Calculated properties

Calculations on the etch step (*O)SiF3 + MeOH(g) → *OH + SiF3(OCH3)(g) (MeOH breaking the last Si-O back bond; once the site has reacted with 1 HF) on α-quartz SiO2(0001) with 9.7 geminal silanols per nm² (1.44 nm² cell) with rev-vdW-DF2//r2SCAN+rVV10 (remark: r2SCAN+rVV10 missed its lab check on barriers) yield an activation barrier (from the adsorbed state) of 1.18 eV, a transition-state energy (relative to the separated reactants) of 0.59 eV, a reverse barrier (from the adsorbed products) of 0.69 eV and an overall barrier (largest rise from any state to a later one, desorption included) of 1.18 eV.
Calculations on the etch step (*Si)Si(OH)3 + H2O(g) → *SiH + Si(OH)4(g) (H2O breaking the last Si-Si back bond; once the site has reacted with 2 H2O) on silicon (100)-(2×1) with a single hydrogen on each dimer atom (lateral cell area of 1.18 nm²) with RPBE//r2SCAN+rVV10 (remark: r2SCAN+rVV10 missed its lab check on barriers; a higher saddle may lie on the way) yield an activation barrier (from the adsorbed state) of 1.43 eV, a transition-state energy (relative to the separated reactants) of 1.27 eV and a reverse barrier (from the adsorbed products) of 2.55 eV.